DFT-LDA gives the YNiCuSi₂ (100) surface [No. 119] (thickness t = 9.8 Å) a work function of 4.5 eV.

r2SCAN meta-GGA predicts that the LaNiCuSi₂ (100) surface [No. 119] (thickness t = 6.1 Å) has a work function of 3.8 eV.